| crystal | space group | case | functional | G_surf/G_total (ballistic, surface states having over 75% of their weight within 5 Å of the surface) [%] |
|---|---|---|---|---|
| molybdenum disilicide (MoSi2) | #139 | substrate-free layer, 2.94 nm thick, parallel to the (110) plane, 13 atomic layers thick, top surface covered by an ordered nitrogen overlayer at 5.6 atoms nm⁻², T = 300 K, current ∥ [1-1-1], from atomic-sphere projections | DFT-r2SCAN | 47 |